Calculated properties

r²SCAN ΔSCF on r²SCAN+rVV10 geometries run on amorphous HfO2 surface at a coverage of 6.7 F atoms per nm², surface Hf atom (bonded to 7 O, and to F of the adsorbate; 3.7 Å below the adsorbate-free surface's top heavy atom) beside intact adsorbed ClF3, coverage = 0.84/nm2 (remark: its lab check passed, but had no case like this; one small patch, and a learned potential made the glass; the surface is metastable, as it has a lower form; partly dissociated, with a bond stretched by over 18%; its calibration, in a metal, may not carry over; at best metastable, as a reacted form is lower; less sure for a transition metal in a compound) finished: Hf 4f7/2 binding energy (referenced to the vacuum level of the adsorbate-free surface, calibrated to one measured line) = 22.50 eV